Calculated properties

B3LYP-D4/C-PCM with 12 explicit outer waters run on aqueous [Ta(C2H4NO2)(OH)4] complex, octahedral, singlet, ligand bound by 1 O on N and 1 carbonyl O, protonated at amide N; ligand, in any protonation state: acetohydroxamate finished: mean bond length from Ta to the ligand's O on N = 2.101 Å, mean bond length from Ta to the ligand's carbonyl O = 2.199 Å, average Ta–O distance to the hydroxo ligands = 1.950 Å, number of solute–H···OH₂ hydrogen bonds to the outer waters = 4, number of solute–outer water hydrogen bonds with the solute as acceptor = 5
B3LYP-D4/C-PCM with 12 explicit outer waters run on aqueous [Ta(NH2O)(OH)4(H2O)] complex, pentagonal bipyramidal, singlet, ligand bound by 1 O on N and 1 amine N; ligand, in any protonation state: hydroxylamine finished: mean bond length from Ta to the ligand's O on N = 2.034 Å, mean Ta–N_amine distance = 2.198 Å, average Ta–O distance to the hydroxo ligands = 1.992 Å, average Ta–Ow bond distance = 2.265 Å, number of solute–H···OH₂ hydrogen bonds to the outer waters = 6, number of solute–outer water hydrogen bonds with the solute as acceptor = 6